Computed values

formula & space group & functional & remark & ΔE$_{mix}$ vs. C2/m AgPS$_{3}$ and C2/m AgSbS$_{3}$ [meV atom⁻¹] \\
\hline
Ag2SbPS6 & Cm & r²SCAN & doubtful: the cell and its end members may not have kept one structure & 5.170 \\